Computed values

| Crystal | Symmetry | Case | Theory | Result | experimental value |
|---|---|---|---|---|---|
| monoclinic Ge2Mg2S3Te | Cm | - | PET-MAD-S 1.6 (machine-learned potential) | lowest q = 0 optical phonon frequency ν_opt (minus sign if imaginary) 63.92 cm-1 | - |
| tetragonal In2K3Br5 | I4/mmm | - | PET-OMat-S (machine-learned potential) | lowest q = 0 optical phonon frequency ν_opt (minus sign if imaginary) 17.39 cm-1 | - |
| triclinic C2F6Hg2O6S2 | P-1 | 1.5 GPa | rVV10 | lowest q = 0 optical phonon frequency ν_opt (minus sign if imaginary) 37.83 cm-1 | - |
| rhombohedral SnPdCaGe | R3m | - | PET-MAD-S 1.6 (machine-learned potential) | lowest q = 0 optical phonon frequency ν_opt (minus sign if imaginary) 110.9 cm-1 | - |
| orthorhombic AlInZnZr | Pmmm | - | PBEsol | lowest q = 0 optical phonon frequency ν_opt (minus sign if imaginary) 123.2 cm-1 | - |
| AgSbS16F6 | C2/c | at 0.5 GPa | rVV10 | lowest q = 0 optical phonon frequency ν_opt (minus sign if imaginary) 24.45 cm-1 | - |
| rhombohedral HfSc2MgO6 | R3 | - | MACE-MPA-0 (machine-learned potential) | lowest q = 0 optical phonon frequency ν_opt (minus sign if imaginary) 164.2 cm-1 | - |
| rhombohedral AlCdAsTe | R3m | - | SevenNet-l3i5 (machine-learned potential) | lowest q = 0 optical phonon frequency ν_opt (minus sign if imaginary) 43.75 cm-1 | - |
| monoclinic ordered Zn0.5Hg0.5Se | P21/m | - | rev-vdW-DF2 | lowest q = 0 optical phonon frequency ν_opt (minus sign if imaginary) 23.07 cm-1 | - |
| monoclinic cesium uranyl chloride (Cs2UO2Cl4) | C2/m | - | r²SCAN | lowest q = 0 optical phonon frequency ν_opt (minus sign if imaginary) 35.90 cm-1; average ε∞ 2.762; long-wavelength refractive index n∞ averaged over polarisation directions 1.662 | refractive index = 1.674 (at 589 nm, middle principal value) |
| Fe4CoPd2Ni | I4/mmm | - | r²SCAN | lowest q = 0 optical phonon frequency ν_opt (minus sign if imaginary) 70.35 cm-1 | - |
| C9H6FeO8 | P-1 | at 1 GPa | rVV10 | lowest q = 0 optical phonon frequency ν_opt (minus sign if imaginary) 39.51 cm-1 | - |
| tetragonal ZnRhSr2N | P4/mmm | - | PBEsol | lowest q = 0 optical phonon frequency ν_opt (minus sign if imaginary) 31.93 cm-1 | - |
| tetragonal ordered Sr0.25Ca0.75Mg | P4/mmm | - | PBEsol | lowest q = 0 optical phonon frequency ν_opt (minus sign if imaginary) 51.01 cm-1 | - |
| rhombohedral ordered Ta0.5Nb0.5Si | R-3m | - | PET-MAD-S 1.6 (machine-learned potential) | lowest q = 0 optical phonon frequency ν_opt (minus sign if imaginary) 116.2 cm-1 | - |
| cubic AlOsNbMg | F-43m | - | vdW-DF | lowest q = 0 optical phonon frequency ν_opt (minus sign if imaginary) 156.1 cm-1 | - |
| InSbS2 | P4/mmm | - | MACE-MPA-0 (machine-learned potential) | lowest q = 0 optical phonon frequency ν_opt (minus sign if imaginary) -138.7 cm-1 | - |
| K2PdCu2Cl8 | C2/m | - | PET-OMat-S (machine-learned potential) | lowest q = 0 optical phonon frequency ν_opt (minus sign if imaginary) -79.33 cm-1 | - |
| tetragonal NiV | P4/mmm | - | LDA | lowest q = 0 optical phonon frequency ν_opt (minus sign if imaginary) 207.3 cm-1 | - |
| orthorhombic CoTaHf2Si4 | Pmm2 | - | MACE-MPA-0 (machine-learned potential) | lowest q = 0 optical phonon frequency ν_opt (minus sign if imaginary) 45.29 cm-1 | - |
| tetragonal LiPdV2 | P4/mmm | - | PBEsol | lowest q = 0 optical phonon frequency ν_opt (minus sign if imaginary) 107.9 cm-1 | - |
| SrAg2SiS3Se | P1 | - | MACE-MPA-0+D3(BJ) (machine-learned potential) | lowest q = 0 optical phonon frequency ν_opt (minus sign if imaginary) 36.33 cm-1 | - |
| rhombohedral Mg3Hg2SSe4 | R3m | - | PET-MAD-S 1.6 (machine-learned potential) | lowest q = 0 optical phonon frequency ν_opt (minus sign if imaginary) 20.07 cm-1 | - |
| BaYSe2H | P4/mmm | - | PET-MAD-S 1.6+D3(BJ) (machine-learned potential) | lowest q = 0 optical phonon frequency ν_opt (minus sign if imaginary) 21.40 cm-1 | - |
| hexagonal AuH | P63mc | - | PBEsol | lowest q = 0 optical phonon frequency ν_opt (minus sign if imaginary) 18.74 cm-1 | - |
| monoclinic C10H4Br2N4S4 | P21/c | 1 GPa | rVV10 | lowest q = 0 optical phonon frequency ν_opt (minus sign if imaginary) 34.58 cm-1 | - |
| orthorhombic Ga3Sc2 | Immm | - | PET-MAD-S 1.6 (machine-learned potential) | lowest q = 0 optical phonon frequency ν_opt (minus sign if imaginary) 77.24 cm-1 | - |
| rhombohedral Al4Ni2RhIr | R-3m | - | PBEsol | lowest q = 0 optical phonon frequency ν_opt (minus sign if imaginary) 94.74 cm-1 | - |
| cubic CoNiZrHf | F-43m | - | MACE-MPA-0 (machine-learned potential) | lowest q = 0 optical phonon frequency ν_opt (minus sign if imaginary) 50.63 cm-1 | - |
| tetragonal Al2Rh2Y | I4/mmm | - | PBEsol | lowest q = 0 optical phonon frequency ν_opt (minus sign if imaginary) 114.4 cm-1 | - |
| BiInS3 | Cmc21 | - | PET-OMAD-S+D3(BJ) (machine-learned potential) | lowest q = 0 optical phonon frequency ν_opt (minus sign if imaginary) 29.44 cm-1 | - |
| orthorhombic NiCoNb | Cmcm | - | HISS | lowest q = 0 optical phonon frequency ν_opt (minus sign if imaginary) 129.7 cm-1 | - |